Q: What does a mean-field microkinetic model on RPBE//rev-vdW-DF2 (worse than guessing on published processes) give for the thermal ALD cycle Ti(CH₃)Cl₃ → purge → SiH₄ → purge → H₂ → purge for Ti₅Si₃ on the Si/Ti-terminated (0001) surface of Ti₅Si₃ (doses: 10 Pa for 2 s then 100 Pa for 10 s then 100 Pa for 10 s, with 5 s purges) (remark: this model missed its lab check; growth from the precursor alone may be false; the model has no sink for the precursor's carbon, so any that stays limits growth; saturation is unsure, as dense layers rebuild the surface; no growth of Ti5Si3, with solid TiH2 favoured; that may be false, as this functional puts deposition too far uphill)?
A: The net Si atom uptake per ALD cycle at 100 °C is 0.00 atoms/nm² and the net Ti atom uptake per ALD cycle at 100 °C is 0.00 atoms/nm².